{"formula": "ScAl", "sg": "Pm-3m, #221", "case": "Ni diffusion via vacancies, Al-site species + V_Al pair, chemical-potential range cut off by elemental precipitation or spontaneous vacancies, stability against other compounds not imposed", "xc": "optB86b-vdW on r2SCAN geometries", "remark": "the same calculation in r2SCAN missed its lab check; the whole cell distorts, so it may depend on the cell's size; diffusion in real samples may be far faster", "activation energy of diffusion with equilibrium vacancies, Sc-rich [eV]": 2.55, "activation energy of diffusion with equilibrium vacancies, Al-rich [eV]": 3.51}
{"formula": "Ru", "sg": "P63/mmc", "case": "Y migration by the vacancy mechanism, on Ru's site, paired with a vacancy of Ru", "xc": "PBEsol on r2SCAN geometries", "remark": "the same calculation in r2SCAN missed its lab check on differences between solutes", "activation energy for diffusion including vacancy formation, thermal equilibrium vacancies [eV]": 4.53, "diffusion activation energy at constant vacancy concentration [eV]": 1.49}
{"formula": "HfN", "sg": "Fm-3m, #225", "case": "Be diffusion via vacancies, N-site species + V_N pair, chemical-potential range cut off by elemental precipitation or spontaneous vacancies, stability against other compounds not imposed", "xc": "optB86b-vdW on r2SCAN geometries", "remark": "the same calculation in r2SCAN missed its lab check; diffusion in real samples may be far faster", "activation energy of diffusion with equilibrium vacancies, Hf-rich [eV]": 3.73, "activation energy of diffusion with equilibrium vacancies, N-rich [eV]": 5.39}
{"formula": "Nb4N3", "sg": "I4/mmm, #139", "case": "Si diffusion via vacancies, Nb-site species + V_Nb pair, chemical-potential range cut off by elemental precipitation or spontaneous vacancies, stability against other compounds not imposed", "xc": "optB86b-vdW on r2SCAN geometries", "remark": "the same calculation in r2SCAN missed its lab check; diffusion in real samples may be far faster", "activation energy of diffusion with equilibrium vacancies, Nb-rich [eV]": 5.21, "activation energy of diffusion with equilibrium vacancies, N-rich [eV]": 3.20}
{"formula": "Ni2Al3", "sg": "P-3m1, #164", "case": "Fe diffusion via vacancies, Al-site species + V_Al pair, chemical-potential range cut off by elemental precipitation or spontaneous vacancies, stability against other compounds not imposed", "xc": "r2SCAN", "remark": "this method missed its lab check; diffusion in real samples may be far faster", "activation energy of diffusion with equilibrium vacancies, Ni-rich [eV]": 3.13, "activation energy of diffusion with equilibrium vacancies, Al-rich [eV]": 4.20}
{"formula": "IrSi", "sg": "Pnma, #62", "case": "Ru diffusion via vacancies, at an Ir lattice site with a paired Ir vacancy, cell axes ordered b < a < c, rich limits bounded by the pure elements or by spontaneously forming vacancies, no competing compounds included", "xc": "RPBE on r2SCAN geometries", "remark": "the same calculation in r2SCAN missed its lab check; an upper bound; diffusion in real samples may be far faster", "activation energy of diffusion with equilibrium vacancies, Ir-rich [eV]": 4.21, "activation energy of diffusion with equilibrium vacancies, Si-rich [eV]": 2.88}
{"formula": "Hf", "sg": "P6_3/mmc, #194", "case": "Na diffusion via vacancies, Hf-site substitutional–vacancy pair, vacancy also on the Hf site", "xc": "RPBE on r2SCAN geometries", "remark": "the same calculation in r2SCAN missed its lab check on differences between solutes", "activation energy for diffusion including vacancy formation, thermal equilibrium vacancies [eV]": 3.08, "diffusion activation energy at constant vacancy concentration [eV]": 0.84}
{"formula": "Al", "sg": "Fm-3m", "case": "Bi migration by the vacancy mechanism, on Al's site, paired with a vacancy of Al", "xc": "RPBE on r2SCAN geometries", "remark": "the same calculation in r2SCAN missed its lab check on differences between solutes", "activation energy for diffusion including vacancy formation, thermal equilibrium vacancies [eV]": 0.74, "diffusion activation energy at constant vacancy concentration [eV]": 0.19}
{"formula": "NbAl3", "sg": "I4/mmm", "case": "W migration by the vacancy mechanism, starting from W on Al's site and a vacancy of Al, whose lowest pair has W moved to Nb's site, rich limits set by the pure elements or spontaneous vacancies, ignoring other compounds", "xc": "PBEsol on r2SCAN geometries", "remark": "the same calculation in r2SCAN missed its lab check; an upper bound; diffusion in real samples may be far faster", "activation energy of diffusion with equilibrium vacancies, Nb-rich [eV]": 2.30, "activation energy of diffusion with equilibrium vacancies, Al-rich [eV]": 2.87}
{"formula": "MoC", "sg": "P-6m2, #187", "case": "Cd diffusion via vacancies, Mo-site species + V_Mo pair, chemical-potential range cut off by elemental precipitation or spontaneous vacancies, stability against other compounds not imposed", "xc": "PBEsol on r2SCAN geometries", "remark": "the same calculation in r2SCAN missed its lab check; diffusion in real samples may be far faster", "activation energy of diffusion with equilibrium vacancies, Mo-rich [eV]": 9.13, "activation energy of diffusion with equilibrium vacancies, C-rich [eV]": 8.67}
{"formula": "Pd2Si", "sg": "P-62m, #189", "case": "Be diffusion via vacancies, Pd-site species + V_Pd pair, chemical-potential range cut off by elemental precipitation or spontaneous vacancies, stability against other compounds not imposed", "xc": "PBEsol on r2SCAN geometries", "remark": "the same calculation in r2SCAN missed its lab check; the whole cell distorts, so it may depend on the cell's size; diffusion in real samples may be far faster", "activation energy of diffusion with equilibrium vacancies, Pd-rich [eV]": 2.64, "activation energy of diffusion with equilibrium vacancies, Si-rich [eV]": 1.49}
{"formula": "ZrC", "sg": "Fm-3m", "case": "Sn migration by the vacancy mechanism, on C's site, paired with a vacancy of C, rich limits set by the pure elements or spontaneous vacancies, ignoring other compounds", "xc": "optB86b-vdW on r2SCAN geometries", "remark": "the same calculation in r2SCAN missed its lab check; diffusion in real samples may be far faster", "activation energy of diffusion with equilibrium vacancies, Zr-rich [eV]": 2.99, "activation energy of diffusion with equilibrium vacancies, C-rich [eV]": 4.18}
{"formula": "CoSi2", "sg": "Fm-3m", "case": "Pt migration by the vacancy mechanism, starting from Pt on Si's site and a vacancy of Si, whose lowest pair has Pt moved to Co's site, rich limits set by the pure elements or spontaneous vacancies, ignoring other compounds", "xc": "r2SCAN", "remark": "this method missed its lab check; a structure wasn't relaxed in its final electronic state; an upper bound; diffusion in real samples may be far faster", "activation energy of diffusion with equilibrium vacancies, Co-rich [eV]": 2.88, "activation energy of diffusion with equilibrium vacancies, Si-rich [eV]": 3.50}
{"formula": "OsAl", "sg": "Pm-3m", "case": "Zn migration by the vacancy mechanism, on Al's site, paired with a vacancy of Al, rich limits set by the pure elements or spontaneous vacancies, ignoring other compounds", "xc": "RPBE on r2SCAN geometries", "remark": "the same calculation in r2SCAN missed its lab check; an upper bound; diffusion in real samples may be far faster", "activation energy of diffusion with equilibrium vacancies, Os-rich [eV]": 5.44, "activation energy of diffusion with equilibrium vacancies, Al-rich [eV]": 6.16}
{"formula": "Ti", "sg": "P6_3/mmc, #194", "case": "La diffusion via vacancies, Ti-site substitutional–vacancy pair, vacancy also on the Ti site", "xc": "r2SCAN", "remark": "this method missed its lab check on differences between solutes", "activation energy for diffusion including vacancy formation, thermal equilibrium vacancies [eV]": 2.40, "diffusion activation energy at constant vacancy concentration [eV]": 0.06}
{"formula": "RhAl", "sg": "Pm-3m, #221", "case": "Cr diffusion via vacancies, Al-site species + V_Al pair, chemical-potential range cut off by elemental precipitation or spontaneous vacancies, stability against other compounds not imposed", "xc": "RPBE on r2SCAN geometries", "remark": "the same calculation in r2SCAN missed its lab check; diffusion in real samples may be far faster", "activation energy of diffusion with equilibrium vacancies, Rh-rich [eV]": 2.73, "activation energy of diffusion with equilibrium vacancies, Al-rich [eV]": 4.32}